Simulation summary

With r2SCAN, we obtain for CuAu8Zn2 (space group C2/m) an electron occupation of the 3d subshell per copper atom of 9.8, a normalized first moment of the occupied Cu 3d projected density of states about EF of -2.26 eV, an electron occupation of the 5d subshell per gold atom of 9.8, a normalized first moment of the occupied Au 5d projected density of states about EF of -4.63 eV, an electron occupation of the 3d subshell per zinc atom of 10 and a normalized first moment of the occupied Zn 3d projected density of states about EF of -7.77 eV.